Computed values

compound, symmetry, system, theory, remark, result
Ca3PbF8, P4/mmm, -, PBE+D3(BJ), -, computed width of the largest electronic gap close to E_F 4.728 eV; computed HOMO-LUMO gap 4.728 eV
GaAlAsSb, "R3m, No. 160", -, HSE06@PBE, -, computed width of the largest electronic gap close to E_F 1.019 eV; computed HOMO-LUMO gap 1.019 eV
MgCd₂ZnS₄, "Pm, No. 6", -, HSE06@PBE, -, computed width of the largest electronic gap close to E_F 2.669 eV; computed HOMO-LUMO gap 2.669 eV
Mg2CdZn3O6, P3m1, "neutral Mg interstitial, 36-atom cell", PBE, -, computed width of the largest electronic gap close to E_F 0.380 eV; computed HOMO-LUMO gap 0.380 eV
HfGe₂SiO₈, "Cmmm, No. 65", -, PBE, -, computed width of the largest electronic gap close to E_F 2.315 eV; computed HOMO-LUMO gap 2.315 eV
GaAlSb2, Cm, -, PBEsol, -, computed width of the largest electronic gap close to E_F 0.625 eV; computed HOMO-LUMO gap 0.625 eV
GeSi2O6, C2, "H substituting for O (site 2 of 3), 16.7% H", PBE, -, computed width of the largest electronic gap close to E_F 3.588 eV; computed HOMO-LUMO gap 0.574 eV
ordered Zr₀.₂₅Ti₀.₇₅O₂, "C222, No. 21", "niobium replacing titanium (site 2 of 2), substitution level 1/9", PBEsol, -, computed width of the largest electronic gap close to E_F 2.315 eV; computed HOMO-LUMO gap 0.000 eV
SnGeSSe, "R3m, No. 160", "neutral tin vacancy, cell size N_atoms = 28", HSE06, -, computed width of the largest electronic gap close to E_F 0.571 eV; computed HOMO-LUMO gap 0.000 eV
Cd₃SeTe₂, "P6₃mc, No. 186", "neutral selenium vacancy, cell size N_atoms = 36", HSE06@PBE, -, computed width of the largest electronic gap close to E_F 1.123 eV; computed HOMO-LUMO gap 1.123 eV
ordered CdS₀.₇₅Se₀.₂₅, "P3m1, No. 156", -, PBE0@PBE, -, computed width of the largest electronic gap close to E_F 2.387 eV; computed HOMO-LUMO gap 2.387 eV
ferroelectric SnPS₃, -, "aluminum replacing tin (9-fold site), 25% Al doping", HSE06, doubtful, computed width of the largest electronic gap close to E_F 1.320 eV